First-principles data

crystal  space group  method  heat of formation [eV per atom]
CuNiTe3  Cmc21  r²SCAN  -0.10
SrMg₂Au₂  I4/mmm  r²SCAN  -0.67
Pb₂MnF₁₁  Ibam  r²SCAN  -2.17
Hf₄InN  P2/m  r²SCAN  -0.74
Hf2TiCo2Pd2As4  Pm  r²SCAN  -0.73
Cs₅IBr₄  I4/mmm  r2SCAN+rVV10  -1.96
Zr₆Co₂In  Immm  r²SCAN  -0.17
KAg₂Zn₂Cl₇  R32  r2SCAN+rVV10  -1.21
La₈In₂Bi  C2/m  r²SCAN  -0.45
Hf₃IrAl₃Ge₂  P-62m  r²SCAN  -0.71
LiUBr6  C2/c  r2SCAN+rVV10  -1.52
Ag₃In₂SbSe₆  P-3m1  r²SCAN  -0.39